{"compound": "MnGaAl2", "space_group": "I4/mmm, #139", "method": "r²SCAN", "theoretical VBM–CBM gap [eV]": 0.00}
{"compound": "Ca2NI", "space_group": "P6_3/mmc, #194", "method": "HISS", "theoretical VBM–CBM gap [eV]": 3.93}